crystal, space group, system, functional, electron work function [eV]
ordered Hf0.5Ti0.5N (11-20), P-6m2, 9.2 Å slab, GGA-PBEsol, 3.31